DFT results

formula; symmetry; theory; result
Ti2V2C3N; R-3m; HISS; electronic DOS in a window of about ±0.2 eV centered on the Fermi energy 0.295 states/eV per atom
Ga2CrTeO8; Cmmm; TM; atomic volume 10 Å³ per atom